Calculations on the gas-phase reaction ZnCl(NHMe) → ZnHCl + HN=CH2 with CCSD(T)//PBE0-D3(BJ) (remark: not checked against measurements) yield an activation enthalpy at 298 K (one step) of 179.6 kJ/mol.
Calculations on a full inhibitor layer of acetylacetone (enol) (bound by Hacac + OH* → C5H7O2* + H2O) on amorphous HfO$_2$ with 6.7×10¹⁴ OH/cm² (1.19 nm² periodic slab, molecular surface concentration 3.3 nm⁻²) with r²SCAN+rVV10 (remark: one patch of a glass that a learned potential made) yield a mean length of the O-Hf bonds to the surface of 2.26 Å, a mean Bader charge of a molecule's largest adsorbed fragment of -0.76 e and a change in the cell's dipole moment from the uninhibited surface (positive if its positive end points outward) of 1.09 e Å.
With ωB97M-V//r²SCAN+rVV10, we obtain for CF$_2$ on defective single-layer MoS$_2$ (unsupported), with 1 in 16 S sites of the top S layer vacant (molecular adsorption, coverage 0.72 nm⁻²) (remark: not checked against measurements) an adsorption energy (negative if bound) of -1.93 eV.
With harmonic transition-state theory on optB88-vdW//rev-vdW-DF2, we obtain for the loss of one H atom from adsorbed CHOH to the W(110) surface, leaving COH* and H* (remark: the same calculation in rev-vdW-DF2 missed its lab check on barriers) a log10 of the forward rate constant in s⁻¹ (200 °C) of 11.1, a log10 of the forward rate constant in s⁻¹ (300 °C) of 11.5, a log10 of the forward rate constant in s⁻¹ (400 °C) of 11.7 and a log10 of the backward rate constant in s⁻¹ (300 °C, per site at unit coverages) of 3.2.
With rev-vdW-DF2//r²SCAN+rVV10, we obtain for the reaction Mo(CO)5* + H2 → Mo(CO)4(H2)* + CO on Mo(CO)5* on a-SiO2 (4.1 OH/nm², formed via Mo(CO)6 → Mo(CO)5* + CO) (1.45 nm² cell) (remark: not checked against measurements; a higher saddle may lie on the way; an unconfirmed saddle; one patch of a glass that a learned potential made; the slab has a lower form) an activation barrier (from the adsorbed state) of 1.21 eV and a transition-state energy (relative to the separated reactants) of 1.09 eV.
With LDA on r²SCAN+rVV10 geometries, we obtain for a free-standing Hf$_{0.5}$Zr$_{0.5}$O$_2$ slab (parent phase: monoclinic P21/c, orientation: (110), cation layers: 5) (plane-by-plane Hf/Zr ordering, uncovered surfaces) (remark: not checked against measurements) a surface energy (mean of both faces) of 1.90 J/m², an energy relative to the bulk monoclinic (P21/c) phase of 903.8 meV per cation, an energy of the crystal that it was cut from relative to the bulk monoclinic (P21/c) phase of 0.3 meV per cation and a magnitude of the difference between its faces' vacuum levels of 0.08 eV.
Calculations on an O atom (bonded to 2 In, 1 Ga and 1 Zn; 2.63 Å from the defect) at an O vacancy holding one H (charge -1; as H on metal; the missing O was bonded to 1 In, 1 Ga and 1 Zn; nearest metals Zn at 1.8 Å, In at 2.4 Å, Ga at 2.8 Å, In at 2.9 Å and Zn at 3.0 Å) in InGaZnO$_4$ in a low-density amorphous state at 5.53 g/cm³ with r2SCAN meta-GGA (remark: not checked against measurements; a learned potential made the glass; metals trap two of the electrons, and in HSE06 such forms are almost never as stable as charge +1; includes a lasting rearrangement of the glass; without the cell's charged background, about 0.2 eV higher per unit of positive charge; with the core hole its sign may differ) yield an initial-state O 1s binding-energy shift (relative to its element's mean in the defect-free film) of 0.24 eV and an initial-state O 1s binding-energy shift (relative to the same atom without the defect) of -0.03 eV.
With LAK with a full core hole on r²SCAN geometries, we obtain for a hydroxyl's O at interstitial H (charge +1) in amorphous indium gallium zinc oxide with an atomic ratio of In:Ga:Zn = 3:1:1 (remark: such values missed their lab check; a learned potential made the glass; some sites include a lasting rearrangement of the glass) a centroid of the O K-edge absorption (over 528 to 548 eV, with 1 eV broadening, calibrated to ZnO's measured peak, highest of 16 sites) of 539.56 eV, a scatter (1σ) of the centroid of the O K-edge absorption (over 16 sites) of 0.25 eV, a shift of the onset of the O K-edge absorption (relative to the same atom without the defect, mean over 16 sites) of 1.96 eV, a shift of the onset of the O K-edge absorption (relative to the same atom without the defect, lowest of 16 sites) of 1.02 eV, a shift of the onset of the O K-edge absorption (relative to the same atom without the defect, highest of 16 sites) of 2.47 eV and a scatter (1σ) of the shift of the onset of the O K-edge absorption (over 16 sites) of 0.43 eV.
Calculations on the F-for-O substitution in amorphous In-Ga oxide with 1 In to every 2 Ga (O site with Ga–O = 1.82 Å and In–O = 2.10, 2.21 Å before defect formation) with r2SCAN meta-GGA (remark: a learned potential made the glass; not checked against measurements; one site in one model) yield a reaction energy of filling the O vacancy (negative if favourable) (from ½F2, charge 0 when empty and +1 when filled, Fermi level at the conduction band minimum) of -4.71 eV and a reaction energy of filling the O vacancy (negative if favourable) (from ½F2, charge +2 when empty and +1 when filled, Fermi level at the conduction band minimum) of -4.91 eV.
With PBEsol on HSE06 geometries, we obtain for interstitial C in zinc-blende SiGe (F-43m) (an ordered alloy, charge +1, spin 1/2, about C2v symmetry, nucleus: Si with 4 Ge at 2.33 to 2.41 Å, 3.49 Å from the atom with the most spin, mean of 2 alike) (remark: sensitive to the k-mesh; rough, as it's sensitive to the k-mesh; the isotropic part lacks core polarization) an isotropic ²⁹Si hyperfine coupling a of -22.8 MHz and an axial ²⁹Si hyperfine coupling b (A∥ = a + 2b) of -1.34 MHz.
Calculations on a Sc-site vacancy in ScAl (Pm$\bar{3}$m, no. 221) with r²SCAN + defect scattering theory (remark: not checked against measurements) yield a residual resistivity in the dilute limit of 13.5 μΩ cm per at.%.
Calculations on O2 adsorbed on Co(0001) with detailed balance with unit sticking on r²SCAN+rVV10//rev-vdW-DF2 (remark: the same calculation in rev-vdW-DF2 missed its lab check on binding energies; its magnetic state may differ from rev-vdW-DF2's; some starts fell apart, so it may be short-lived) yield a log10 of the desorption rate constant in s⁻¹ (200 °C) of 7.2, a log10 of the desorption rate constant in s⁻¹ (300 °C) of 8.7 and a log10 of the desorption rate constant in s⁻¹ (400 °C) of 9.7.